Simulation summary

formula, case, theory, remark, κ_lat(300 K) at a defect concentration of 1×10¹⁷ cm⁻³ [W m⁻¹ K⁻¹], "κ_ph (T = 300 K, n_def = 1 × 10¹⁸ cm⁻³) [W m⁻¹ K⁻¹]", 300 K lattice thermal conductivity at a defect density of 1E19 cm-3 [W m⁻¹ K⁻¹], 300 K lattice thermal conductivity at a defect density of 1E20 cm-3 [W m⁻¹ K⁻¹]
4H-SiC, "manganese substitutional on carbon, 4H polytype, quasi-cubic (k) C site, charge +1, 2 unpaired electrons, Mn relaxed off the site, like an interstitial beside a vacancy, no free-carrier scattering, averaged over directions", r²SCAN + T-matrix and Boltzmann transport, this method missed its lab check on dopants that give free carriers; the defect's scattering is probably a little low; leaves out scattering by the defect's spin or reorientation, 426, 406, 311, 163